crystal, symmetry, theory, result
Sc₆PS₅, C2/m, r2SCAN meta-GGA, Sc 3d PDOS at EF (states/eV/Sc atom) 0.76; P 3p PDOS at EF (states/eV/P atom) 0.048; S 3p PDOS at EF (states/eV/S atom) 0.059
InMn₈Ta₃, P3m1, r2SCAN meta-GGA, Ta 5d PDOS at EF (states/eV/Ta atom) 0.72; Mn 3d PDOS at EF (states/eV/Mn atom) 0.59; In 5s PDOS at EF (states/eV/In atom) 0.027; In 5p PDOS at EF (states/eV/In atom) 0.15
Y2CuSn, Amm2, r2SCAN meta-GGA, Y 4d PDOS at EF (states/eV/Y atom) 0.73; Cu 3d PDOS at EF (states/eV/Cu atom) 0.085; Sn 5s PDOS at EF (states/eV/Sn atom) 0.008; Sn 5p PDOS at EF (states/eV/Sn atom) 0.13
Pd₄Ba₃As₄, Pmmm, r2SCAN meta-GGA, Ba 5d PDOS at EF (states/eV/Ba atom) 0.23; Pd 4d PDOS at EF (states/eV/Pd atom) 0.20; As 4s PDOS at EF (states/eV/As atom) 0.018; As 4p PDOS at EF (states/eV/As atom) 0.42
Ru₅VHf₂B₂, P4/mbm, r2SCAN meta-GGA, Hf 5d PDOS at EF (states/eV/Hf atom) 0.22; V 3d PDOS at EF (states/eV/V atom) 0.30; Ru 4d PDOS at EF (states/eV/Ru atom) 0.34; B 2p PDOS at EF (states/eV/B atom) 0.11
Pd3CuZn2, P4/mmm, r2SCAN meta-GGA, Pd 4d PDOS at EF (states/eV/Pd atom) 0.15; Cu 3d PDOS at EF (states/eV/Cu atom) 0.11; Zn 3d PDOS at EF (states/eV/Zn atom) 0.006
PdFe₃P₈, P2/m, r2SCAN meta-GGA, Fe 3d PDOS at EF (states/eV/Fe atom) 0.20; Pd 4d PDOS at EF (states/eV/Pd atom) 0.075; P 3p PDOS at EF (states/eV/P atom) 0.079
TlAu₂Fr₂, C2/c, r2SCAN meta-GGA, Au 5d PDOS at EF (states/eV/Au atom) 0.032; Tl 6s PDOS at EF (states/eV/Tl atom) 0.026; Tl 6p PDOS at EF (states/eV/Tl atom) 0.89